Crystal  Symmetry  System  Functional  Calculated smallest valence-to-conduction band gap at the same k-point [eV]  expt.
Ge₅SiN₈  #82  under biaxial strain of -4.5% in the (100) plane  DFT-PBE  2.450  -
GaBNAs  #187  -  r2SCAN+D4  0.299  -
LaLuY₂O₆  #6  -  LAK  4.652  -
W₃MoO₁₂  #25  under biaxial strain of -1.6% in the (001) plane  DFT-HSE06  1.491  -
wurtzite aluminum nitride  #186  [0001]–[1-100] shear strain: +1.2%  GW (G₀W₀@LDA)  5.686  unstrained AlN (hexagonal, P63mc): band gap 6.28 eV (0 K)
RbLaAsCl  #160  under biaxial strain of -1% in the (0001) plane  HSE06@PBE  2.543  -
tetragonal lead titanate  -  -  WC  2.175  -
In4Ga3AlN8  Pm  +3% shear strain between [001] and [010]  PBE0@PBE  2.029  -